Calculations on Zr₂WC₃ [C2/m] with r²SCAN yield a net magnetization of 0.00 μ_B/atom.

With r²SCAN, we obtain for K2Cu2ThS4 [C2/m] a V/N of 23.2 A^3/atom.

With r²SCAN, we obtain for the YZrRe₂Os₂ (001) surface [C2/m] a surface energy σ of 2.27 J/m².

With r²SCAN, we obtain for barium aluminum niobate (Ba₂AlNbO₆) [P3̄m1] a formation energy from the elements of -3.22 eV atom⁻¹.